hexagonal GeBeSeTe (space group P-6m2, no. 187) | rev-vdW-DF2 | density of states within about 0.2 eV of the Fermi energy 0.201 states/eV per atom
HfZrTaSe6, 2D sheet | LDA | density of states within about 0.2 eV of the Fermi energy 0.331 states/eV per atom
trigonal CuZnS2 (space group P3m1, no. 156), +1% biaxial strain in the (0001) plane | r2SCAN | density of states within about 0.2 eV of the Fermi energy 0.477 states/eV per atom | mean Fermi velocity ⟨vF⟩ 3.876 10⁵ m/s | elastic strain energy 1.751 meV/atom | mean in-plane stress σ∥ (positive = tensile) 1.515 GPa
tetragonal VWGe2Si2 (space group P4/mmm, no. 123), -2% biaxial strain in the (001) plane | optB88-vdW | density of states within about 0.2 eV of the Fermi energy 0.353 states/eV per atom | elastic strain energy 13.01 meV/atom | mean in-plane stress σ∥ (positive = tensile) -7.362 GPa
monoclinic Au7In3 (space group C2, no. 5) | PBEsol | density of states within about 0.2 eV of the Fermi energy 0.283 states/eV per atom
Nb2Se3 (space group P21/m), -0.5% biaxial strain in the (001) plane | PBE | density of states within about 0.2 eV of the Fermi energy 0.486 states/eV per atom | elastic strain energy 0.479 meV/atom | mean in-plane stress σ∥ (positive = tensile) -0.619 GPa
Sn2Si5Ge (space group P3m1), +1% uniaxial strain along [11-20] | PBE | density of states within about 0.2 eV of the Fermi energy 0.059 states/eV per atom
hcp aluminium | optB88-vdW | density of states within about 0.2 eV of the Fermi energy 0.436 states/eV per atom | mean Fermi velocity ⟨vF⟩ 14.73 10⁵ m/s
RuNiAl2 (space group P4/mmm), +3% shear strain between [100] and [001] | PBE | density of states within about 0.2 eV of the Fermi energy 0.350 states/eV per atom | mean Fermi velocity ⟨vF⟩ 5.292 10⁵ m/s | elastic strain energy 3.787 meV/atom | τ 3.147 GPa
hexagonal TaMoSe4 (space group P-6m2, no. 187), +1.6% uniaxial strain along [11-20] | r²SCAN+rVV10 | density of states within about 0.2 eV of the Fermi energy 0.406 states/eV per atom
Cd2SeTe (space group P4/mmm) | r2SCAN | density of states within about 0.2 eV of the Fermi energy 0.278 states/eV per atom | mean Fermi velocity ⟨vF⟩ 4.106 10⁵ m/s
1T-chromium diselenide | r2SCAN | density of states within about 0.2 eV of the Fermi energy 0.474 states/eV per atom | mean Fermi velocity ⟨vF⟩ 4.823 10⁵ m/s | DOS spin polarization near EF 53.61 % | maximum site-projected spin moment 2.839 Bohr magnetons